According to evGW0@r2SCAN, tetragonal CsNa2CuS2 in I4/mmm has a computed band gap of 3.98 eV.
According to r2SCAN+D3(BJ), monoclinic MoSTe in Cm (under uniaxial strain of +3% in the [010] direction, other dimensions fixed) has a computed band gap of 0.74 eV.
At the HISS+SOC level, hexagonal W4SiC2P in P-6m2 shows a computed band gap of 0.00 eV.
At the DD-RSH-CAM level, triclinic MgBeGe2AsP3 in P1 shows a computed band gap of 1.70 eV.
According to HSE06, hexagonal ordered Hg0.5Zn0.5Se in P6_3mc has a computed band gap of 0.73 eV.
According to HSE06, monoclinic Mg3Zn3HfO8 in C2/m has a computed band gap of 3.80 eV.
According to r2SCAN, A15 Fe in Pm-3n (+2.4% biaxial strain in the (001) plane) has a computed band gap of 0.00 eV. Experimentally, unstrained Fe (Im-3m) has a band gap of 0 eV (a metal, no gap).
According to TM, tetragonal HfIn2 in P4/mmm has a computed band gap of 0.00 eV.
According to vdW-DF2, monoclinic Ca6Se3O2 in C2/m ((001)-plane biaxial strain: +1%) has a computed band gap of 0.44 eV.
According to evGW@r2SCAN, trigonal ZrAs2O6F2 in P-3m1 has a computed band gap of 7.95 eV.
At the rVV10 level, cubic ZnPd2In in Fm-3m shows a computed band gap of 0.00 eV.
At the GW (G₀W₀@r2SCAN) level, rhombohedral PbCdSe2 in R-3m shows a computed band gap of 0.96 eV.